Simulation summary

* CaYPd<sub>5</sub>Si<sub>2</sub> (P4/mmm, no. 123): rev-vdW-DF2 density of states within about 0.4 eV of the Fermi level 0.469 states/eV per atom
* TiMnAl2 (P4/mmm): PBEsol density of states within about 0.4 eV of the Fermi level 0.747 states/eV per atom, spin polarisation near the Fermi level -20.03 %, largest spin moment on one atom 2.291 μB
* VTe<sub>2</sub> (P-6m2, no. 187): r²SCAN+D3(BJ) density of states within about 0.4 eV of the Fermi level 0.404 states/eV per atom, spin polarisation near the Fermi level 59.86 %, largest spin moment on one atom 1.363 μB
* CoCu<sub>3</sub>Sn<sub>6</sub> (P2<sub>1</sub>/c, no. 14): r²SCAN+rVV10 density of states within about 0.4 eV of the Fermi level 0.442 states/eV per atom
* Y<sub>8</sub>As<sub>4</sub>PSe<sub>3</sub> (R-3m, no. 166), neutral Se antisite on the As site (Se<sub>As</sub>) (site 2 of 2), 32-atom cell: optPBE-vdW density of states within about 0.4 eV of the Fermi level 0.327 states/eV per atom
* WPdNi<sub>6</sub> (P4/mmm, no. 123): HSEsol density of states within about 0.4 eV of the Fermi level 0.372 states/eV per atom
* Zn<sub>3</sub>GeSb<sub>4</sub> (I-42m, no. 121), neutral Zn vacancy (V<sub>Zn</sub>) (site 1 of 2), 32-atom cell: r²SCAN+SOC density of states within about 0.4 eV of the Fermi level 0.442 states/eV per atom
* SrCaLa<sub>2</sub>In<sub>4</sub> (R-3m, no. 166), Sn incorporated on the In sublattice (Sn<sub>In</sub>) (14-fold site), 1 in 16: r2SCAN density of states within about 0.4 eV of the Fermi level 0.607 states/eV per atom